According to PBEsol, Fe4IrPdGe2 [P-4m2] has an a of 3.892 angstrom, a cell parameter along the c axis of 6.647 angstrom, a theoretical density of 11.01 g/cm3 and a mean NN distance of 2.545 angstrom.

According to PBEsol, Ta7Co6 [R-3m] has a theoretical density of 14.95 g/cm3, a mean NN distance of 2.526 angstrom, an a of 4.903 angstrom, a cell parameter along the c axis of 25.93 angstrom and a ⟨d⟩ from the Co site to its 12 NNs of 2.640 angstrom.

At the LDA level, Li2SiSeO6 [R3] (on the lattice of Li2SiTeO6) shows a theoretical smallest valence-to-conduction band gap at the same k-point of 2.833 eV.

According to r2SCAN, Ni2ZrSnO6 [R3] (no spin) has an E − E(FM start) of 1234 meV per Ni atom.